Simulation summary

With DFT-r2SCAN, we obtain for Y2Mg (space group P4/mmm) a plasma frequency ω_p of 2.61 eV, an rms electron group velocity at E_F of 2.70 ×10⁵ m/s, a ρ_0λ product of 20.9 ×10⁻¹⁶ Ω m², a smallest intraband plasma frequency of 1.12 eV, a maximum Drude plasma frequency of 3.10 eV and a resistivity–mean free path product along the best axis of 15.2 ×10⁻¹⁶ Ω m².

Calculations on cubic Ag3PO4 with DFT-r2SCAN yield an electric field gradient (EFG) V_zz at silver nuclei of 14.2 ×10²¹ V/m², an EFG asymmetry (Ag) of 0.00, an electric field gradient (EFG) V_zz at phosphorus nuclei of 0.00 ×10²¹ V/m², an electric field gradient (EFG) V_zz at oxygen nuclei of 8.07 ×10²¹ V/m², an EFG asymmetry (O) of 0.00 and an absolute value of the nuclear quadrupole coupling constant of oxygen of 4.99 MHz.

With DFT-r2SCAN, we obtain for TlPdTc2O8 (space group P-1, #2) a heat of formation of -1.3 eV/atom.

With r2SCAN+rVV10, we obtain for Pb3SnSe4 (space group P4/mmm, #123) a R(450 nm) of 61 %, a R(550 nm) of 54 %, a R(633 nm) of 50 % and a R(650 nm) of 50 %.

With r2SCAN + SOC, we obtain for FrLuSe2 (space group R-3m) a r2SCAN+SOC band gap of 1.96 eV.

With DFT-r2SCAN, we obtain for iron-57 Mössbauer spectra of TiFe3Si2 (space group P-3m1, #164) a ⟨δ⟩ relative to α-Fe of 0.14 mm/s.

With DFT-r2SCAN, we obtain for Ca3Pd7Zn2 (space group R-3m, #166) a mean atomic volume of 18 Å^3/atom.

With DFT-r2SCAN, we obtain for La2Pt4Al3Ge (space group P-4m2, #115) an electric field gradient (EFG) V_zz at lanthanum nuclei of 6.25 ×10²¹ V/m², an EFG asymmetry (La) of 0.40, an absolute value of the nuclear quadrupole coupling constant of lanthanum of 31.1 MHz, a highest-frequency La NQR line of 6.56 MHz, an electric field gradient (EFG) V_zz at germanium nuclei of -3.87 ×10²¹ V/m² and an EFG asymmetry (Ge) of 0.00.

Calculations on CsC8 (space group P6/mmm) with DFT-r2SCAN yield an average net Bader charge per Cs atom of 0.73 e and an average net Bader charge per C atom of -0.09 e.

With r2SCAN+U, we obtain for BaPr2CuO5 (space group P4/mbm) a mean Bader atomic volume of barium of 23.4 Å^3, a mean Bader atomic volume of praseodymium of 16.2 Å^3, a mean Bader atomic volume of copper of 11.7 Å^3 and a mean Bader atomic volume of oxygen of 13.4 Å^3.

With r2SCAN+rVV10, we obtain for CrTe2I (space group C2/m, #12) a ΔE_hull of 22 meV/atom, a cohesive energy (E_coh) of 2.94 eV/atom, a density ρ of 5.76 g/cm3 and a formation energy per atom including spin-orbit coupling of -0.379 eV/atom.

Calculations on C2H6K3O8P (space group P-1, #2) with r2SCAN+rVV10 shifted to the HSE06 gap yield a direct absorption edge (α = 1 μm⁻¹) of 7.00 eV, a calculated absorption onset relative to the band gap of 0.34 eV, a direct absorption edge (α = 10 μm⁻¹) of 7.83 eV, a direct contribution to the absorption coefficient at 589 nm of 0.00 per μm and a η_max of an ideal 0.5 μm thick solar cell (direct transitions only) of 0.0 %.

With DFT-r2SCAN, we obtain for LaY2InN (space group P4/mmm, #123) a minimum Y–N interatomic distance of 2.43 Å, a minimum La–N interatomic distance of 2.54 Å and a minimum La–In interatomic distance of 3.44 Å.

With r2SCAN + SOC, we obtain for TlSnBr3 (space group R3c, #161) a spin splitting of the valence band of 43 meV, a coefficient α of the SOC-induced valence-band spin splitting of 0.36 eV Å and a spin splitting of the conduction band of 17 meV.

Calculations on NaAgHgBr4 (space group Imma, #74) with r2SCAN + SOC yield a spin splitting of the valence band of 0.00 meV, a coefficient α of the SOC-induced valence-band spin splitting of 0.00 eV Å, a spin splitting of the conduction band of 0.00 meV and a k-linear conduction-band spin-splitting coefficient of 0.00 eV Å.

Calculations on La2SnSe4 (space group C2/m) with r2SCAN+rVV10 yield a calculated min. direct gap (incl. SOC) of 1.50 eV.